Simulation summary

At the r²SCAN level, GaFe2B2 in Pmmn shows a largest atom-resolved magnetic moment of 1.92 μ_B, a μ0M of 0.86 T, an absolute value of the spin polarization at EF of 40 % and a ferromagnetic stabilization energy relative to the lowest competing magnetic order of 13 meV per magnetic atom. According to r²SCAN+rVV10, Re2Mo2Ta4O23 in R32 has a cell volume per atom of 14.0 Å3/atom. According to r²SCAN, SrCaEr6Ir14Si14 in P4mm has a ΔHf of -1.12 eV atom⁻¹. According to r²SCAN+rVV10, the (01-1) surface of Nd2(C2H10N2)(SO4)4 in P-1 (remark: 4f levels left out) has a CBM depth below vacuum (semi-local functional) of 1.65 eV and an ionization energy (IE) calculated with a semilocal XC functional of 8.04 eV.